Simulation summary

1L-SnTe in the SnS-type phase, with +2% strain applied along zigzag at constant armchair lattice parameter, initialized polar and then relaxed by DFT-r2SCAN (remark: not checked against measurements) → σ_armchair (2D, tension positive) 0.29 N/m, zigzag-direction 2D stress (positive in tension) 0.76 N/m